First-principles data

[LDA] CoNi4Si10 in Immm (remark: doubtful: it includes the strain energy of another functional's geometry): ΔHf = -0.5 eV/atom
[RPBE] cubic ordered Mg0.25Cd0.75O in P-43m: ΔHf = -1.4 eV/atom